Calculated properties

| compound | space group | theory | result |
|---|---|---|---|
| monoclinic Co3Te2Se2 | #12 | r²SCAN | elastic stiffness C44 42.9 GPa; elastic stiffness C55 34.9 GPa; elastic stiffness C66 55.5 GPa; elastic stiffness C15 -10.1 GPa; elastic stiffness C25 -2.8 GPa; elastic stiffness C35 -17.7 GPa |
| Sc3Zr2In4 | C2/m | r²SCAN | elastic stiffness C46 -23.5 GPa |
| tetragonal InRu4Y5 | #123 | r²SCAN | elastic stiffness C11 183 GPa; elastic stiffness C12 59.4 GPa; elastic stiffness C13 68.3 GPa; elastic stiffness C33 134 GPa; elastic stiffness C44 39.5 GPa; elastic stiffness C66 38.5 GPa |
| monoclinic NiTiScSi2 | #12 | r²SCAN | elastic stiffness C11 265 GPa; elastic stiffness C12 87.6 GPa; elastic stiffness C13 83.5 GPa; elastic stiffness C22 258 GPa; elastic stiffness C23 102 GPa; elastic stiffness C33 245 GPa |